* F diffusion along the Σ13 (31-40)[0001] symmetric tilt grain boundary in hcp Ru: PBEsol (remark: the same calculation in r2SCAN missed its lab check) migration barrier of the F_Ru–V_Ru complex in the [0001] direction 1.58 eV, migration barrier of the F_Ru–V_Ru complex in the [5-720] direction 1.80 eV, interstitial F migration energy along [0001] 1.13 eV, interstitial F migration energy along [5-720] 1.81 eV